formula; symmetry; functional; electron band mass [mₑ]
tetragonal SrCdF4; P4/mmm; DFT (PBE); 0.51
tetragonal TlNa2AgO2; I4mm; DFT (PBEsol); 0.77